First-principles data

In2AlP2As [P3m1] / r²SCAN / electron effective mass m*: 0.10 m_0
Rb₂NaTiOF₅ [I4mm, no. 107] / WC (remark: doubtful) / electron effective mass m*: 9.25 m_0
strontium hexafluoroplumbate [Fm3̄m, no. 225] / r²SCAN / electron effective mass m*: 0.99 m_0
LaY₃Te₄F₄ [P2/m, no. 10] / LDA (remark: doubtful: the gap is so narrow that the bands may be inverted) / electron effective mass m*: 0.33 m_0
Zn3HfTi2N6 [C2/m] / r²SCAN (remark: doubtful) / electron effective mass m*: 0.77 m_0
CsNaS [R3̄m, no. 166] / SCAN / electron effective mass m*: 0.36 m_0
Hg3Ga3Te2SeI3 [P31m] / PBEsol+D4 / electron effective mass m*: 0.11 m_0
Y₄Te₃Se₂S₂ [C2, no. 5] / LDA / electron effective mass m*: 0.34 m_0
Ga₂Al₃P₃As₂ [R3m, no. 160] / r²SCAN+rVV10 / electron effective mass m*: 0.35 m_0
Cu₂MgSnSSe₃ [Cm, no. 8] / HSE / electron effective mass m*: 0.15 m_0
Cd₃HgS₃Te [Pc, no. 7] / HISS / electron effective mass m*: 0.14 m_0
Ca₄Mg₄SnGe₃ [I4mm, no. 107] / r²SCAN (remark: doubtful) / electron effective mass m*: 0.46 m_0
Al4GaPAs4 [R3m] / HSE12 / electron effective mass m*: 0.32 m_0
NbRuAs [F4̄3m, no. 216] / OFR2 / electron effective mass m*: 0.30 m_0
Bi₂Se₂IBr [Pm, no. 6] / LDA / electron effective mass m*: 0.20 m_0
MgHg₂ZnTe₂S₂ [Fmm2, no. 42] / r²SCAN / electron effective mass m*: 0.09 m_0
CsRbLi₃I₅ [Cm, no. 8] / LDA / electron effective mass m*: 0.30 m_0
LaAlPAs [R3m, no. 160] / MS1 (remark: doubtful) / electron effective mass m*: 0.99 m_0
Mg₂AuGaSe₄ [I4̄2m, no. 121] / MS1 / electron effective mass m*: 0.13 m_0
CsZnTlF₄ [I4mm, no. 107] / r²SCAN / electron effective mass m*: 0.60 m_0
RbGaBr₃ [C2/m, no. 12] / r²SCAN+D3(BJ)-ATM / electron effective mass m*: 0.71 m_0
ScGaCO [R3̄m, no. 166] / LMBJ / electron effective mass m*: 0.71 m_0
B₃P₂N [P3m1, no. 156] / MGGAC / electron effective mass m*: 0.52 m_0
HfSe₂IBr [C2, no. 5] / r²SCAN+D3(BJ)-ATM / electron effective mass m*: 0.72 m_0